r2SCAN meta-GGA gives LiCa3NbN4 in P-1, triclinic a mass per unit volume of 3.35 g/cm3, a ΔE vs. competing phases of 26 meV atom⁻¹ and a cohesive energy of the solid of 4.93 eV atom⁻¹.
As measured, SnSO4 (Pnma) has a density of 4.18 g/cm³ (given as specific gravity). r2SCAN+rVV10 predicts that stannous sulfate in P2_1/m, monoclinic has a mass per unit volume of 4.09 g/cm3 and a cohesive energy of the solid of 4.49 eV atom⁻¹.
rev-vdW-DF2 predicts that Ba2HgTeF4 in P3m1, trigonal has a mass per unit volume of 5.70 g/cm3 and a ΔE vs. competing phases of 117 meV atom⁻¹.
r2SCAN meta-GGA predicts that PtAuZn2 in P4/mmm, tetragonal has a mass per unit volume of 14.57 g/cm3, a ΔE vs. competing phases of 16 meV atom⁻¹, a cohesive energy of the solid of 3.43 eV atom⁻¹ and a DOS at EF of 0.25 per eV per atom.